BaCaSe2 in P63/mmc, No. 194 (at the lattice parameters of BaCaS2) was studied in HSE06, where its lowest optical phonon frequency at Γ (imaginary shown as negative) equals 64.77 cm⁻¹.
Within BLYP, ZrTiZn4 in F-43m (+2.25% biaxial strain in the (001) plane) is found to have an average DOS within approximately ±0.2 eV of the Fermi level of 0.723 states/eV per atom, a degree of spin polarisation around EF of -24.30 % and a largest local spin magnetic moment μ_spin of 1.236 μB.
Pt2AgAu in P2/m, No. 10 (biaxially strained by +2% in the (001) plane) was studied in HISS (remark: without LO-TO splitting), where its top zone-centre optical mode equals 188 cm⁻¹.
Within r2SCAN, Pt2Ge3S2Se3 in R3m, No. 160 (at p = 0.5 GPa) is found to have a lowest optical phonon frequency at Γ (imaginary shown as negative) of -64.68 cm⁻¹.
Within PET-OMAD-S (machine-learned potential), GeSi6C in P3m1, No. 156 is found to have a formation energy of 0.22 eV atom⁻¹.
Ga3AlPSb3 in Cm (+2% biaxial strain in the (010) plane, other dimensions held) was studied in PET-OMat-S (machine-learned potential), where its E(ε) − E(0) equals 8.149 meV/atom and its average of the two in-plane principal stresses (tension taken as positive) equals 2.267 GPa.
Within vdW-DF3-opt1, Mg3Hf3Ir3In2Ga in Imm2, No. 44 (remark: doubtful: it includes the strain energy of another functional's geometry) is found to have a formation energy of -0.48 eV atom⁻¹.
Within r2SCAN, ZnGeO3 in Amm2, No. 38 (under uniaxial strain of +2.4% in the [010] direction, other dimensions fixed) (remark: without LO-TO splitting) is found to have a top zone-centre optical mode of 812 cm⁻¹.
Li6S2Se in I4/mmm, No. 139 (biaxially strained by -1.5% in the (001) plane) was studied in LDA+SOC, where its calculated energy gap equals 2.80 eV.
Within SevenNet-0 (machine-learned potential), HfCu2Al in P63/mmc, No. 194 is found to have a G_VRH of 35.26 GPa, a Young's modulus E in the Hill approximation of 98.08 GPa, a C11 of 200.2 GPa, a C12 of 142.3 GPa, a C13 of 115.9 GPa and a C33 of 200.4 GPa.
Ga2Al3As5 in I-4m2 was studied in PBEsol, where its V/N equals 22.8 Å³/atom.
Within PBEsol, CaCrMnP2 in I-4m2 (-1.5% biaxial strain in the (100) plane) is found to have a lowest optical phonon frequency at Γ (imaginary shown as negative) of 205.2 cm⁻¹.
Within r2SCAN, Sr2FeO2F2 in I4/mmm, No. 139 ([110] axis strained uniaxially by -2.4%) (remark: without LO-TO splitting) is found to have a top zone-centre optical mode of 521 cm⁻¹.
Within revPBE0, LiIrSe2 in R-3m, No. 166 (+3% (11-20) biaxial strain, out-of-plane dimension fixed) is found to have a calculated energy gap of 2.39 eV.
InGa3Al2As6 in Pmm2 was studied in PBEsol, where its lowest optical phonon frequency at Γ (imaginary shown as negative) equals 47.93 cm⁻¹, its mean κ_lat (T = 300 K) equals 17.65 W m-1 K-1 and its Tr(κL)/3 at 300 K with zero isotopic mass variance equals 17.78 W m-1 K-1.
SrAg5Cd in I-4m2, No. 119 was studied in PBEsol (remark: without LO-TO splitting), where its top zone-centre optical mode equals 194 cm⁻¹.
Within r2SCAN, TiSi4C5 in I-4m2, No. 119 is found to have a calculated energy gap of 1.29 eV.
Within TM, HfTa2Pt2S10 in C2/m, No. 12 is found to have an average DOS within approximately ±0.4 eV of the Fermi level of 0.296 states/eV per atom.
Within HSE06, LaYPdZn in F-43m, No. 216 is found to have a calculated energy gap of 0.00 eV.
Rb2SCl6 in Fm-3m, No. 225 ([111] axis strained uniaxially by +0.5%) was studied in PBEsol+D3(BJ) (remark: without LO-TO splitting), where its top zone-centre optical mode equals 360 cm⁻¹.
Sn2S3Te in Pm, No. 6 was studied in rVV10, where its lowest optical phonon frequency at Γ (imaginary shown as negative) equals 52.89 cm⁻¹.
Within PET-OMAD-S+D3(BJ) (machine-learned potential), HgGa4As4Se in R3m, No. 160 is found to have a C44 of 27.41 GPa, a Poisson's ratio νH in the Hill approximation of 0.293, a longitudinal wave speed cL in a polycrystal of 4.195 km/s, a transverse sound velocity vt of the polycrystalline aggregate of 2.271 km/s and a Debye characteristic temperature from elastic data of 265.4 K.
Within LDA, cubic MgO2 is found to have a bulk modulus of 153 GPa.
Ta2W in I4/mmm was studied in PBEsol, where its V/N equals 16.9 Å³/atom.
Within r2SCAN, Ba4OSe3 in R-3m, No. 166 is found to have a V/N of 32.2 Å³/atom.
KGeAs in P3m1, No. 156 was studied in PET-OMat-S (machine-learned potential), where its formation energy equals -0.31 eV atom⁻¹.
InGa3AlN5 in R3m, No. 160 was studied in SevenNet-l3i5 (machine-learned potential), where its C44 equals 64.72 GPa, its Poisson's ratio νH in the Hill approximation equals 0.288, its calculated Vickers hardness (empirical relation) equals 11.97 GPa, its longitudinal wave speed cL in a polycrystal equals 6.855 km/s, its transverse sound velocity vt of the polycrystalline aggregate equals 3.740 km/s and its Debye characteristic temperature from elastic data equals 537.5 K.
Ga5As4Sb in I-4, No. 82 was studied in PET-OMat-S (machine-learned potential), where its formation energy equals -0.28 eV atom⁻¹.
MgHgMo2N4 in P-3m1, No. 164 was studied in WC, where its average DOS within approximately ±0.2 eV of the Fermi level equals 0.383 states/eV per atom.
Within PET-OMAD-S (machine-learned potential), Ta2NbWRu2 in Cmmm, No. 65 is found to have a formation energy of -0.27 eV atom⁻¹.
NaLiSn2Cl6 in R3, No. 146 was studied in LDA, where its calculated energy gap equals 3.04 eV.
Within SevenNet-l3i5 (machine-learned potential), LiAg4Cl5 in I4/m, No. 87 (remark: without LO-TO splitting) is found to have a top zone-centre optical mode of 197 cm⁻¹.